Calculated properties

r²SCAN run on Hf1 Pt4 Rh1 [C2/m] finished: distance between nearest platinum atoms = 2.78 Å, shortest Hf–Rh distance = 2.79 Å
r2SCAN+rVV10 run on Ag1 Nb2 S4 [P3m1] finished: shortest Ag–S distance = 2.40 Å, shortest Nb–S distance = 2.46 Å
r2SCAN+U run on Cr1 H2 O10 P3 [P2_1/c] finished: shortest H–O distance = 0.98 Å, shortest P–O distance = 1.49 Å, shortest Cr–O distance = 1.94 Å
r²SCAN run on Pb4HgF10 [R-3m] finished: shortest Hg–F distance = 2.30 Å, shortest Pb–F distance = 2.46 Å
r²SCAN run on Hf6NbRh5 [Immm] finished: shortest Hf–Rh distance = 2.79 Å, shortest Hf–Nb distance = 2.83 Å
r²SCAN run on ordered W5Ge0.5Si2.5 [I422] finished: shortest Ge–Si distance = 2.48 Å, distance between nearest tungsten atoms = 2.48 Å, shortest W–Si distance = 2.54 Å
r2SCAN+U run on AlCrTaO6 [P42nm] finished: shortest Al–O distance = 1.90 Å, shortest Cr–O distance = 1.90 Å, shortest Ta–O distance = 1.95 Å
r²SCAN run on Bi2 Ni3 S2 [R-3m] finished: shortest Ni–S distance = 2.16 Å, shortest Ni–Bi distance = 2.73 Å
r²SCAN run on Al4 Cu3 Ga1 Sr2 [P-4m2] finished: shortest Cu–Al distance = 2.53 Å, shortest Ga–Al distance = 2.58 Å, shortest Sr–Al distance = 3.27 Å
r²SCAN run on U3Cu2Sb3 [P63/mmc] finished: shortest Cu–Sb distance = 2.67 Å, shortest U–Cu distance = 2.91 Å, shortest U–Sb distance = 3.18 Å
r²SCAN run on Mo1 Pd1 Zr2 [P4/mmm] finished: shortest Zr–Mo distance = 2.88 Å, shortest Zr–Pd distance = 2.88 Å
r2SCAN+rVV10 run on Al4 Ba7 Sb9 [Pmmn] finished: shortest Al–Sb distance = 2.62 Å, shortest Ba–Sb distance = 3.31 Å
r²SCAN run on Cs2 F5 Pt1 [P4/mmm] finished: shortest Pt–F distance = 1.98 Å, shortest Cs–F distance = 3.17 Å
r²SCAN run on Ir6 Ru1 W1 [P4/mmm] finished: distance between nearest iridium atoms = 2.72 Å, shortest Ru–Ir distance = 2.72 Å, shortest W–Ir distance = 2.72 Å
r2SCAN+rVV10 run on Am1 Rb1 Te2 [P6_3/mmc] finished: shortest Am–Te distance = 3.16 Å, shortest Rb–Te distance = 3.65 Å
r2SCAN+U run on Cl5 In1 K1 Pu1 [P-1] finished: shortest Pu–Cl distance = 2.69 Å, shortest In–Cl distance = 2.94 Å, shortest K–Cl distance = 3.12 Å
r²SCAN run on Cl9 Li2 Nb3 [C2/m] finished: shortest Li–Cl distance = 2.35 Å, shortest Nb–Cl distance = 2.44 Å
r²SCAN run on CuMgIn4S8 [R3m] finished: shortest Cu–S distance = 2.33 Å, shortest In–S distance = 2.46 Å, shortest Mg–S distance = 2.58 Å
r²SCAN run on MgFe5Rh6 [Immm] finished: shortest Fe–Rh distance = 2.58 Å, shortest Mg–Rh distance = 2.63 Å
r2SCAN+rVV10 run on C11H9AuCl3N [P-1] finished: shortest H–C distance = 1.08 Å, shortest N–C distance = 1.34 Å, distance between nearest carbon atoms = 1.38 Å, shortest N–Au distance = 2.05 Å, shortest Au–Cl distance = 2.28 Å
r2SCAN+U run on Yb6NpO12 [R-3] finished: shortest Np–O distance = 2.06 Å, shortest Yb–O distance = 2.17 Å
r2SCAN+rVV10 run on Cs4BaSn3Se9 [R3] finished: shortest Sn–Se distance = 2.49 Å, shortest Ba–Se distance = 3.25 Å, shortest Cs–Se distance = 3.69 Å
r2SCAN+U run on Al1 B2 Mn2 O8 Y1 [Pc] finished: shortest B–O distance = 1.36 Å, shortest Al–O distance = 1.84 Å, shortest Mn–O distance = 2.10 Å, shortest Y–O distance = 2.17 Å
r2SCAN+rVV10 run on C10H7ClN2O2 [P2_1] finished: shortest H–N distance = 1.02 Å, shortest C–H distance = 1.08 Å, shortest C–O distance = 1.22 Å, shortest C–N distance = 1.33 Å, distance between nearest carbon atoms = 1.38 Å, shortest C–Cl distance = 1.74 Å